Computed values

[HISS] tetragonal GdRh2In in I4/mmm: DOS near EF (about ±0.4 eV) = 0.281 states/eV per atom, spin polarization near the Fermi level = -22.30 %, largest local spin magnetic moment μ_spin = 7.123 Bohr magnetons
[r²SCAN] orthorhombic CrTiTaC3 in Imm2: DOS near EF (about ±0.4 eV) = 0.301 states/eV per atom, spin polarization near the Fermi level = 36.48 %, maximum phonon frequency at Γ (simulation cell) = 782.0 cm-1, largest local spin magnetic moment μ_spin = 2.236 Bohr magnetons
[LDA] tetragonal YHfIr2 in P4/mmm: DOS near EF (about ±0.4 eV) = 0.666 states/eV per atom
[r²SCAN+rVV10] hexagonal Hf2V3NbN6 in P-6m2: DOS near EF (about ±0.4 eV) = 0.402 states/eV per atom